{"formula": "interstitial O near the interface of amorphous ZrO2 on amorphous Al2O3", "case": "2.7 Å into the amorphous ZrO2 from interface 1, bonded to 1 Al + 1 O at charge +2, bonded to 3 Al at charge -2", "xc": "HSE06", "remark": "one site in one model; a metastable level; includes a wider rearrangement of the stack; not converged with the cell's size; its depth differs with its charge; this method missed its lab check; includes rebonding", "unrelaxed trap level (-1 → -2, initial-state geometry) above the valence band top of amorphous ZrO₂ [eV]": 3.54, "ionic relaxation energy in charge state -2 after a vertical transition from charge state -1 [eV]": 2.14, "1D configuration coordinate offset ΔQ, charge states -1/-2 [amu^½ Å]": 12.4}